YNi12B6 [R-3m]
functional: r2SCAN
electrical resistivity along the a axis at 300 K: 27 uOhm cm
c-axis resistivity at 300 K: 21 uOhm cm

DyPt2Si [Pnma]
functional: r2SCAN
plasma frequency: 2.8 eV
root-mean-square Fermi velocity: 0.37 ×10⁶ m/s
spin-summed density of states at the Fermi energy: 0.39 per eV per atom
total e–ph coupling constant: 0.48
electron–phonon transport coupling constant λtr: 0.50
energy below which phonons contribute 50% of the transport coupling constant λtr: 9.6 meV